Computed values

Within scalar-relativistic ωB97M-V, an isolated neutral Xe–Xe atom pair (zero of energy at infinitely separated atoms, lowest electronic state obtained) (remark: the same calculation in r2SCAN missed its lab check on noble gases' repulsion below 80 eV) is found to have an interatomic potential energy U(r) at r = 0.35 Å of 10360.7 eV, an interatomic potential energy U(r) at r = 0.4 Å of 7234.7 eV, an interatomic potential energy U(r) at r = 0.45 Å of 5191.9 eV, an interatomic potential energy U(r) at r = 0.5 Å of 3819.0 eV, an interatomic potential energy U(r) at r = 0.6 Å of 2119.5 eV and an interatomic potential energy U(r) at r = 0.7 Å of 1286.9 eV. Within ωB97M-V/SMD//B3LYP-D4, the cleavage of the Si–H bond in the SiGe cluster model Si(GeH3)2(SiH3)-H by aqueous F⁻ (associative pathway, 3 additional explicit waters, etchant concentration 1 mol/L) (remark: this method missed its lab check) is found to have a gas-phase electronic component of the free-energy barrier at 25 °C of 6.0 kJ mol⁻¹, an implicit solvation contribution to the free energy barrier at 25 °C of 63.7 kJ mol⁻¹, a zero-point component ΔE_ZPE of the Gibbs activation energy at 25 °C of 1.8 kJ mol⁻¹, a thermal contribution to the activation enthalpy (excluding zero-point energy) at 25 °C of -2.4 kJ mol⁻¹ and an entropy term (-TΔS) of the free energy barrier at 25 °C of 60.9 kJ mol⁻¹. the Ag atom at the [1-210]-axis symmetric tilt grain boundary on the (10-11) plane of hcp Ru (0.66 nm² per solute atom) was studied in RPBE (remark: the same calculation in r2SCAN missed its lab check), where its minimum segregation energy over all sites, relative to a substitutional site in bulk Ru (negative if bound) equals -0.31 eV. Within B3LYP-D4/C-PCM, the first transition state in the aqueous cleavage of the Al-N bond of [Al(OH)3-NH2]⁻ (a cluster model of AlN in an alkali) by HF (3 further explicit waters, etchant at 1 mol/L, a path on which the metal first binds the new group; at this point: Al-F forms) is found to have a r(Al–N_leaving) of 1.978 Å, a magnitude of the unstable-mode frequency of 77 cm⁻¹, an Al-F distance (forming bond) of 2.871 Å and an entering group–reaction centre–leaving group angle of 180 degrees.